First-principles data

the reaction N2H4* → 2 NH2* on Ru(0001) precovered with 3.1 Me-amd per nm² (1.59 nm² cell, Me-amd: N,N'-dimethylacetamidinate) was studied in rev-vdW-DF2 (remark: this method missed its lab check on clean surfaces' barriers; the clean surface's cell may differ in width), where its transition-state destabilisation relative to the clean surface, both energies referenced to the gas (positive = less stable) equals 1.23 eV.